When Zn₆SSe₅ [Pmm2, #25] is calculated with r2SCAN, the lattice parameter a is 3.973 Å, the cell length b is 11.93 Å and the lattice parameter c is 5.614 Å.
When As5Te7I [P1] is calculated with r2SCAN+D3(BJ), the lattice parameter a is 3.986 Å, the cell length b is 7.544 Å and the lattice parameter c is 13.92 Å.
When a Gd_{La} center in La₃Pt₂CuIn₃ [P31m, #157] (1 in 9) is calculated with PBEsol, the lattice parameter a is 7.682 Å, the lattice parameter c is 4.008 Å, the average nearest-neighbor distance at the 11-coordinate dopant site is 3.212 Å and the volume change per atom is -0.858 %.
We ran r2SCAN on YCu₄Al₂ [I4/mmm, #139] and found that its lattice parameter a is 6.351 Å and its lattice parameter c is 5.109 Å.
When an In_{Fe} center in FePt₂Ni [P4/mmm, #123] (1 in 8) is calculated with r2SCAN, the lattice parameter a is 3.873 Å, the lattice parameter c is 3.664 Å, the average nearest-neighbor distance at the 12-coordinate dopant site is 2.760 Å and the volume change per atom is 1.496 %.
When Ca₈PN₄ [F4̄3m, #216] is calculated with PBEsol, the lattice parameter a is 10.46 Å, the mass density is 2.367 g/cm3, the mean NN distance is 2.445 Å and the minimum nearest-neighbour distance is 2.418 Å.
We ran r2SCAN on Fe₂CoPd₃ [P4/mmm, #123] and found that its lattice parameter a is 2.705 Å, its lattice parameter c is 11.12 Å, its mass density is 9.995 g/cm3, its mean NN distance is 2.659 Å and its minimum nearest-neighbour distance is 2.649 Å.
When CuMn2S4 [I41/amd] is calculated with r2SCAN, the lattice parameter a is 6.996 Å and the lattice parameter c is 9.898 Å.
When Ta-site vanadium in Hf₂TaS₄Te₂ [P3m1, #156] (1 in 4) is calculated with rVV10, the lattice parameter a is 3.686 Å, the lattice parameter c is 18.68 Å, the average nearest-neighbor distance at the 3-coordinate dopant site is 2.488 Å and the volume change per atom is 0.249 %.
We ran PBEsol on GaAlNP [P3m1, #156] and found that its lattice parameter a is 3.500 Å, its lattice parameter c is 5.817 Å, its mass density is 3.812 g/cm3, its mean NN distance is 2.035 Å and its minimum nearest-neighbour distance is 1.887 Å.
When Zr substituting for Nb (3-fold site) in Ba5Nb4O15 [P-3m1] (1 in 4) is calculated with r2SCAN, the lattice parameter a is 5.829 Å, the lattice parameter c is 11.95 Å, the average nearest-neighbor distance at the 3-coordinate dopant site is 1.993 Å and the volume change per atom is 1.824 %.
When Cr₃N₂ [R3̄c, #167] is calculated with r2SCAN, the lattice parameter a is 4.662 Å, the lattice parameter c is 14.27 Å, the mass density is 6.828 g/cm3, the mean NN distance is 1.911 Å and the minimum nearest-neighbour distance is 1.911 Å.
We ran HSE06 on an Ir_{V} center in monazite-type LaVO₄ (1 in 4) and found that its lattice parameter a is 6.761 Å, its cell length b is 7.308 Å, its lattice parameter c is 8.331 Å, its average nearest-neighbor distance at the 4-coordinate dopant site is 1.848 Å and its volume change per atom is 1.694 %.
We ran r2SCAN on SrAg3Al2 [P6/mmm] and found that its lattice parameter a is 5.797 Å and its lattice parameter c is 4.257 Å.
We ran PBEsol on VRuCoGa [F4̄3m, #216] and found that its lattice parameter a is 5.832 Å.
We ran r2SCAN on Cs substituting for Ba in BaSi2 [P4332] (1 in 16) and found that its lattice parameter a is 6.750 Å, its average nearest-neighbor distance at the 8-coordinate dopant site is 3.472 Å and its volume change per atom is 0.577 %.